F on O's site in amorphous InGaZnO4, charge -1, as a fluoride ion, with two electrons trapped near it, with F bonded to Ga at 2.11 Å, In at 2.27 Å, In at 2.44 Å, In at 2.48 Å | DFT-r2SCAN (remark: a learned potential made the glass; in a larger cell the conduction band may take its electrons) | highest harmonic wavenumber of the defect's atoms, with the host held 305 cm-1 | Bader charge of that F -0.82 e
N occupying the oxygen site in amorphous 1:3:2 In-Ga-Zn oxide, charge -1, as a nitride ion, with N bonded to Ga at 1.86 Å, In at 2.04 Å, In at 2.06 Å | DFT-r2SCAN (remark: a learned potential made the glass) | highest harmonic wavenumber of the defect's atoms, with the host held 752 cm-1 | Bader charge of that N -1.56 e
oxygen interstitial (O_i) in a-In-Ga-Zn-O with In:Ga:Zn = 2:1:2, charge -2, as an oxide ion, with O bonded to Ga at 1.90 Å, In at 2.13 Å, In at 2.17 Å | DFT-r2SCAN (remark: a learned potential made the glass) | highest harmonic wavenumber of the defect's atoms, with the host held 560 cm-1 | Bader charge of that O -1.32 e
N occupying the oxygen site in amorphous 2:1:1 In-Ga-Zn oxide, charge -1, as a nitride ion, with N bonded to Zn at 1.90 Å, Zn at 1.92 Å, In at 2.11 Å, In at 2.14 Å | DFT-r2SCAN (remark: a learned potential made the glass) | highest harmonic wavenumber of the defect's atoms, with the host held 660 cm-1 | Bader charge of that N -1.49 e
oxygen interstitial defect in a-Ga-Zn-O, Ga/Zn = 5/1, charge -2, as an oxide ion, with O bonded to Ga at 1.83 Å, Ga at 1.91 Å, Ga at 1.96 Å | DFT-r2SCAN (remark: a learned potential made the glass) | highest harmonic wavenumber of the defect's atoms, with the host held 670 cm-1 | Bader charge of that O -1.34 e
N occupying the oxygen site in amorphous 1:1:2 In-Ga-Zn oxide, charge -1, as a nitride ion, with N bonded to Ga at 1.88 Å, Zn at 1.89 Å, Zn at 1.94 Å, In at 2.11 Å | DFT-r2SCAN (remark: a learned potential made the glass) | highest harmonic wavenumber of the defect's atoms, with the host held 759 cm-1 | Bader charge of that N -1.56 e
water interstitial (H2O or 2 OH) in amorphous In-Ga-Zn oxide of atomic ratio In:Ga:Zn = 1:4:1, charge 0, as two hydroxyls, with O bonded to In at 2.10 Å, In at 2.20 Å, and O bonded to Zn at 1.97 Å, In at 2.16 Å | DFT-r2SCAN (remark: a learned potential made the glass) | highest harmonic wavenumber of the defect's atoms, with the host held 3553 cm-1 | mean Bader charge of that O -1.26 e
oxygen interstitial defect in a-Ga-Zn-O, Ga/Zn = 1/2, charge -2, as an oxide ion, with O bonded to Ga at 1.96 Å, Zn at 1.99 Å, Zn at 2.03 Å, Zn at 2.33 Å | DFT-r2SCAN (remark: a learned potential made the glass) | highest harmonic wavenumber of the defect's atoms, with the host held 485 cm-1 | Bader charge of that O -1.31 e
F on O's site in amorphous Ga-Zn oxide (Ga:Zn = 1:5), charge -1, as a fluoride ion, with two electrons trapped near it, with F bonded to Zn at 2.02 Å, Zn at 2.19 Å, Zn at 2.24 Å | DFT-r2SCAN (remark: a learned potential made the glass; the ion has left its site, so it's more like an interstitial near a neutral vacancy) | highest harmonic wavenumber of the defect's atoms, with the host held 320 cm-1 | Bader charge of that F -0.81 e
interstitial O in amorphous In-Ga oxide (In:Ga = 1:2), charge -2, as an oxide ion, with O bonded to Ga at 1.98 Å, Ga at 2.08 Å, In at 2.21 Å, In at 2.46 Å | DFT-r2SCAN (remark: a learned potential made the glass) | highest harmonic wavenumber of the defect's atoms, with the host held 476 cm-1 | Bader charge of that O -1.32 e
Cl_O in amorphous In-Zn oxide (In:Zn = 1:3), charge +1, as a chloride ion, with Cl bonded to In at 2.49 Å, In at 2.59 Å, Zn at 2.63 Å | DFT-r2SCAN (remark: a learned potential made the glass) | highest harmonic wavenumber of the defect's atoms, with the host held 283 cm-1 | Bader charge of that Cl -0.63 e
F_O in amorphous In-Ga oxide (In:Ga = 3:1), charge -1, as a fluoride ion, with two electrons trapped near it, with F bonded to Ga at 2.03 Å, In at 2.16 Å, In at 2.56 Å | DFT-r2SCAN (remark: a learned potential made the glass; in a larger cell the conduction band may take its electrons) | highest harmonic wavenumber of the defect's atoms, with the host held 364 cm-1 | Bader charge of that F -0.80 e
oxygen interstitial (O_i) in a-In-Ga-Zn-O with In:Ga:Zn = 3:1:1, charge -2, as an oxide ion, with O bonded to In at 2.15 Å, In at 2.23 Å, In at 2.31 Å, In at 2.39 Å | DFT-r2SCAN (remark: a learned potential made the glass) | highest harmonic wavenumber of the defect's atoms, with the host held 453 cm-1 | Bader charge of that O -1.31 e
N_O in amorphous In-Zn oxide (In:Zn = 1:2), charge -1, as a nitride ion, with N bonded to Zn at 1.87 Å, Zn at 1.88 Å, Zn at 1.91 Å, Zn at 1.99 Å | DFT-r2SCAN (remark: a learned potential made the glass) | highest harmonic wavenumber of the defect's atoms, with the host held 668 cm-1 | Bader charge of that N -1.49 e
N occupying the oxygen site in amorphous 2:3:1 In-Ga-Zn oxide, charge -1, as a nitride ion, with N bonded to Ga at 1.87 Å, Ga at 1.94 Å, In at 2.13 Å, In at 2.14 Å | DFT-r2SCAN (remark: a learned potential made the glass) | highest harmonic wavenumber of the defect's atoms, with the host held 728 cm-1 | Bader charge of that N -1.56 e
F_O in amorphous In-Zn oxide (In:Zn = 1:1), charge +1, as a fluoride ion, with F bonded to In at 2.15 Å, In at 2.19 Å, In at 2.50 Å, In at 2.54 Å | DFT-r2SCAN (remark: a learned potential made the glass) | highest harmonic wavenumber of the defect's atoms, with the host held 431 cm-1 | Bader charge of that F -0.81 e